Calculations on the recoil ejection of GeCl from the surface of (111) face of germanium with one chlorine atom bonded to each outermost atom (single trajectory, recoil energy 5.81 eV, whole GeCl group kicked along the outward surface normal, 3 Ge–Ge bonds to the surface, group's Ge atom 2.16 Å below the topmost atom, 1.25 nm² cell, 0 K) with r2SCAN molecular dynamics yield a normal translational energy of GeCl at t = 16.56 fs of 5.13 eV, a normal translational energy of GeCl at t = 34.95 fs of 3.57 eV, a normal translational energy of GeCl at t = 56.76 fs of 2.37 eV, a normal translational energy of GeCl at t = 82.99 fs of 1.85 eV, a normal translational energy of GeCl at t = 114.25 fs of 1.50 eV and a normal translational energy of GeCl at t = 145.51 fs of 1.22 eV.